Simulation summary

r2SCAN+rVV10 run on W(110) (clean surface), reaction [C6H6N]* + Hf(MeCp)2Me(OMe) → Me* + [C6H6N]Hf(MeCp)2(OMe)* (Hf(MeCp)2Me(OMe) = methoxo(methyl)bis(methylcyclopentadienyl)hafnium) at a full inhibitor layer of aniline (bound by aniline → C6H6N* + ½ H2; 2.7 per nm²), simulation cell cross-section 1.48 nm² (remark: an unconfirmed saddle) finished: Bader charge of the reacting W atom at the transition state = 0.26 e, Bader charge of the reacting N atom at the transition state = -1.24 e, Bader charge of the reacting Hf atom at the transition state = 2.17 e, Bader charge of the reacting C atom at the transition state = -0.46 e